When BiSbTe$_{3}$ in Cm, #8 is calculated with revPBE+D3(BJ) (remark: doubtful: it includes the strain energy of another functional's geometry), the energy difference ΔE with respect to the P21/m ordered configuration is 0.784 meV atom⁻¹.

When CoFe in P-1, #2 is calculated with TPSS (remark: doubtful: it includes the strain energy of another functional's geometry), the energy difference ΔE with respect to the P21/m ordered configuration is -3.123 meV atom⁻¹.

We ran LDA on In2SeS in P-1 (remark: doubtful: it includes the strain energy of another functional's geometry) and found that its energy difference ΔE with respect to the P21/m ordered configuration is -0.830 meV atom⁻¹.

We ran PBEsol on EuZnAlP$_{2}$ in Cm, #8 (remark: doubtful: it includes the strain energy of another functional's geometry) and found that its energy difference ΔE with respect to the P21/m ordered configuration is -3.105 meV atom⁻¹.

When BiSbSeTe$_{2}$ in P2/m, #10 is calculated with r2SCAN0 (remark: doubtful: it includes the strain energy of another functional's geometry), the energy difference ΔE with respect to the P21/m ordered configuration is 0.983 meV atom⁻¹.